DFT results

Formula; Space group; Case; Method; Remark; Result
K₂NaInI₄; P2/m; -; GGA-PBEsol; -; "lowest zone-center optical phonon frequency (negative if imaginary) 25.79 cm⁻¹; mean high-frequency relative permittivity 3.837; orientationally averaged refractive index in the long-wavelength limit 1.959"
ordered Cd₀.₈Hg₀.₂S; I-4m2; -; LDA; -; lowest zone-center optical phonon frequency (negative if imaginary) 25.16 cm⁻¹
Sr₃Ti₂ZrO₉; P-3m1; -; HSE; -; lowest zone-center optical phonon frequency (negative if imaginary) 41.38 cm⁻¹
CuInBi; P6₃mc; -; HSE; -; lowest zone-center optical phonon frequency (negative if imaginary) 35.86 cm⁻¹
Cd₂OS; P3m1; -; GGA-PBEsol; -; lowest zone-center optical phonon frequency (negative if imaginary) 40.69 cm⁻¹
NaSnIrH₆; P3m1; -; GGA-PBEsol; -; "lowest zone-center optical phonon frequency (negative if imaginary) 54.79 cm⁻¹; mean high-frequency relative permittivity 7.743; orientationally averaged refractive index in the long-wavelength limit 2.783"
WRuAg₂; Cmcm; -; r²SCAN; -; lowest zone-center optical phonon frequency (negative if imaginary) -58.83 cm⁻¹
silver indium telluride; I-42d; -; PET-MAD-S 1.6 (machine-learned potential); -; lowest zone-center optical phonon frequency (negative if imaginary) 27.14 cm⁻¹
N3Cl; Cmc21; -; rVV10; -; lowest zone-center optical phonon frequency (negative if imaginary) 67.15 cm⁻¹
Ir₂Mg₃; P-3m1; -; GGA-PBEsol; -; lowest zone-center optical phonon frequency (negative if imaginary) 93.06 cm⁻¹
ordered Hg₀.₇₅Cd₀.₂₅S; P-43m; -; r²SCAN; -; lowest zone-center optical phonon frequency (negative if imaginary) 17.83 cm⁻¹
oxygen; P4₂/mnm; pressure: 4.5 GPa; r2SCAN+D3(BJ); doubtful: two programs disagree under rVV10; lowest zone-center optical phonon frequency (negative if imaginary) 37.43 cm⁻¹
NbRu₃B; Pm-3m; -; r²SCAN; -; lowest zone-center optical phonon frequency (negative if imaginary) 80.29 cm⁻¹
AlNbO4; Cmmm; -; GGA-PBEsol; -; "lowest zone-center optical phonon frequency (negative if imaginary) -48.15 cm⁻¹; mean high-frequency relative permittivity 5.166; orientationally averaged refractive index in the long-wavelength limit 2.273"
MgYSn₂; I4/mmm; -; HISS; -; lowest zone-center optical phonon frequency (negative if imaginary) 81.88 cm⁻¹
methane; C2/c; pressure: 6 GPa; rVV10; -; lowest zone-center optical phonon frequency (negative if imaginary) 136.3 cm⁻¹